Calculated properties

crystal  case  theory  remark  E_vac − E_CBM [eV]
Ga2SbPSe6  2D sheet  r²SCAN  doubtful  4.45
ZnSeO4  2D sheet  HSE06@PBE  -  6.03
WS2 (tungsten sulfide)  2D sheet  rev-vdW-DF2  -  4.01
GaTeCl  2D sheet  rSCAN  -  4.24
MoO3 (molybdenum oxide)  2D sheet, biaxially strained in plane by -1%  WC  -  6.91
Bi2Se2Te  sheet, -0.75% biaxial strain in its plane  PBE  -  4.80
SnSb2Te4  2D sheet, uniaxial strain of +1.5% in the sheet plane, transverse to the shortest primitive vector  PBE0@PBE  -  3.94
Ge2SbScSe5  2D sheet, biaxially strained in plane by +2%  PBE  doubtful  4.36
MoSe2 (molybdenum selenide)  2D sheet, fixed MoS2 cell  PBEsol  -  3.82
InS (indium sulfide)  2D sheet, biaxially strained in plane by -1.5%  PBEsol  -  4.33
As  2D sheet, biaxially strained in plane by +1%  PBE+D3  -  3.72
WMo2S6 (tungsten molybdenum sulfide)  2D sheet  HSE06@PBE  -  3.59
SnGeSe2  sheet, +0.8% uniaxial strain in its plane, at right angles to a shortest lattice vector  HSE06  doubtful  3.11
HfSSe  2D sheet  HSE06@PBE  -  4.59
Hf3S4Se2  2D sheet  WC  doubtful  4.98
Ge2PBr  2D sheet, biaxially strained in plane by +1%  LDA  -  4.69
WRe2S3Se3  2D sheet, biaxially strained in plane by -2%  PBE  doubtful  4.23
NbReS3Se  2D sheet  PBEsol  doubtful  4.67
Pd2TeSeS2  2D sheet, biaxially strained in plane by +2%  r²SCAN  doubtful  4.40
GaSe (gallium selenide)  2D sheet  PBE+D3  -  3.57
H2FeO2  2D sheet, biaxially strained in plane by +1%  r²SCAN  -  1.08
GaBCO  2D sheet  PBEsol  doubtful  4.68
ordered SnS0.5Te0.5  2D sheet  HSE06@PBE  -  3.34
YI3  sheet  PBE  -  3.48